## TaNb3Ru2 (Amm2)
vdW-DF3-opt2 results
volume: 16.4 Å³/atom

## Zn8CdSe9 (Cm), close pair
HSEsol results
calculated largest Eg near the Fermi energy: 1.974 eV
calculated electronic gap between occupied and empty levels: 1.974 eV

## Cu2NaKTe2 (P-3m1, No. 164)
DFT (PBEsol) results
Debye temperature from elastic wave velocities: 232.1 K

## Hf4FeSi (P4/mcc), (101) surface, 8.2 Å film
hybrid DFT (HSE06) results
remark: doubtful: it includes the strain energy of another functional's geometry
E_surf: 2.04 J/m^2

## MoWS2Te2 (P-3m1, No. 164), Te_i^0, 48-atom cell, from the pure elements
PET-OMat-S (machine-learned potential) results
remark: doubtful: it includes the strain energy of another functional's geometry
formation enthalpy: 2.99 eV

## CrPS3Te (C2/m, No. 12)
HISS results
average electron effective mass: 0.54 m_0

## GeSiC (I-4m2, No. 119), P_Si, 1 in 10
hybrid DFT (HSE06) results
substitution energy E_sub: 1.14 eV

## 1T-titanium(IV) selenide, Ge_Se, 1 in 18
r2SCAN+rVV10 results
DOS near EF (about ±0.4 eV): 0.371 states/eV per atom